Simulation summary

When B2 AuCd (Pm3̄m) is calculated with r2SCAN meta-GGA, the D(E) averaged from about 0.2 eV below to about 0.2 eV above EF is 0.235 states/eV per atom and the Fermi velocity averaged over the Fermi surface is 15.82 10⁵ m/s.